With HSE06, we obtain for CaAg2Ga3 [No. 191] (at the lattice parameters of CaPd2Ga3) a calculated band gap Eg of 0.00 eV.